Simulation summary

Calculations on CdIn2GeAs4 in I-42m with r²SCAN + SOC yield a r2SCAN gap with SOC of 0.09 eV.

With r²SCAN + SOC, we obtain for AgRbTe in Pmma a r2SCAN gap with SOC of 1.55 eV.